Computed values

According to r2SCAN+U, RbPuVCl6 [P-31c] has a maximum sphere-projected spin moment of 4.72 μ_B.

At the DFT-r2SCAN level, monoclinic La₈CoRh₂Pd [P2/m] shows a maximum ρλ over the transport axes of 35.7 ×10⁻¹⁶ Ω m².

According to DFT-HSE06, monoclinic Li₂Ni₃GaO₈ [C2/m] has a theoretical energy gap of 1.75 eV.

According to DFT-r2SCAN, YScO3 [R-3] has a K/G of 2.26, a v_l of 7.53 km s⁻¹, a transverse speed of sound of 3.97 km s⁻¹, a Debye velocity of 4.44 km s⁻¹, a Debye temperature of 562 K and a minimum phonon thermal conductivity of 1.6 W m-1 K-1.

At the r2SCAN+rVV10 level, monoclinic Ba₃InBi [C2/m] shows an average volume of barium atoms by Bader partitioning of 33.4 Å³, an average volume of indium atoms by Bader partitioning of 51.8 Å³ and an average volume of bismuth atoms by Bader partitioning of 57.9 Å³.

At the r2SCAN+rVV10 level, tetragonal K₃OBr [P4/mbm] shows a size of the Br NMR quadrupolar coupling C_Q of 3.27 MHz and a highest pure quadrupole resonance frequency of bromine of 1.75 MHz.

According to DFT-r2SCAN, tetragonal GdFe₂B₂ [I4/mmm] has a B_0 of 139 GPa.

According to DFT-r2SCAN, YMn4S8 [R-3m] (remark: metallic, and in good metals electrons carry most of the heat) has a K/G of 1.90, a v_l of 4.99 km s⁻¹, a transverse speed of sound of 2.77 km s⁻¹, a Debye velocity of 3.09 km s⁻¹, a Debye temperature of 333 K and a minimum phonon thermal conductivity of 0.77 W m-1 K-1.

According to r2SCAN+rVV10, monoclinic RbSbOSe [Cc] has a V_zz at the Rb nucleus of 2.02 ×10²¹ V/m², an asymmetry parameter of the electric field gradient at Rb of 0.55, a size of the Rb NMR quadrupolar coupling C_Q of 6.51 MHz, a highest pure quadrupole resonance frequency of rubidium of 3.41 MHz, a V_zz at the Sb nucleus of -32.0 ×10²¹ V/m² and an asymmetry parameter of the electric field gradient at Sb of 0.32.

At the DFT-r2SCAN level, orthorhombic Cu₄AlSi [Cmcm] shows an average volume of copper atoms by Bader partitioning of 13.4 Å³, an average volume of aluminum atoms by Bader partitioning of 9.3 Å³ and an average volume of silicon atoms by Bader partitioning of 13.7 Å³.

At the r2SCAN+U level, triclinic SnV₂(P₂O₇)₂ [P1] shows an electron effective mass m_e* at 9° to [01−1] of 6.6 m_e and a conduction-band effective mass 13° off the bc-plane normal of 38 m_e.

According to r2SCAN+U shifted to the HSE06 gap, tetragonal TiGeVO₆ [P4₂nm] has a static index of refraction (electronic only) of 2.31, a high-frequency dielectric constant of 5.35, a refractive index at 589 nm of 2.41, a Δn(λ → ∞) of 0.112, a Δn(589 nm) of 0.119 and an Abbe's number of 18.